Computed values

bcc Ba, Cs_Ba center, substitution level 1/32 / DFT (PBEsol) / unit cell dimension a: 4.903 Å / mean distance between the dopant and its 8 nearest neighbours: 4.297 Å / ΔV_atom/V_atom: 1.014 %
NbTaCTe(100) slab (Imm2, No. 44), film thickness 8.0 Å / DFT (PBE) / mean nearest-neighbor separation: 2.313 Å / geometric slab thickness excluding atomic radii: 7.680 Å / minimum atomic pair distance r_min: 1.982 Å